DFT results

Calculations on breakdown of CH₃NH already adsorbed on ruthenium (101̄1) into CH₃* and NH* with optB88-vdW//rev-vdW-DF2 (remark: the same calculation in rev-vdW-DF2 missed its lab check) yield a barrier height from the adsorbed reactant to the transition state of 1.28 eV.

Calculations on the surface reaction BHCl_ads → BH_ads + Cl_ads on single-crystal Mo(110) with RPBE//rev-vdW-DF2 yield a barrier height from the adsorbed reactant to the transition state of 0.44 eV.